Simulation summary

formula; system; functional; remark; quadrupole coupling C_Q of ¹⁷O [MHz]; field-gradient asymmetry η
InGaZnO₄ (amorphous, quench rate = 3 K/ps); "O atom (bonded to 2 In and 2 Zn; 3.71 Å from the defect) at interstitial H (charge -1; as H on metal; nearest metals In at 1.7 Å, Zn at 2.5 Å, Ga at 2.7 Å, Ga at 2.7 Å and Ga at 3.6 Å)"; r2SCAN; "such values missed their lab check; a learned potential made the glass; usually not the lowest form at this charge; includes a lasting rearrangement of the glass"; -4.57; 0.57